First-principles data

Within DFT (r2SCAN), In2O3 (Ia-3) doped on In sites at an atomic ratio Y/(Y + In) = 6.25% (1.9×10²¹ cm⁻³) (periodic array of neutral dopants, site beside 6 O, at the undoped r2SCAN lattice, site symmetry 2) (remark: not checked against measurements; another form is close in energy, and other methods may prefer it) is found to have an avg. NN bond length at the Y atom of 2.251 Å, a shortest bond length around Y of 2.200 Å, a d_max(Y–NN) of 2.300 Å, an off-site displacement of the yttrium atom of 0.00 Å, a mean bond distance between the atom to be replaced and its first neighbours in the perfect host crystal of 2.189 Å and an average linear lattice strain if the cell were allowed to relax of 0.298 %.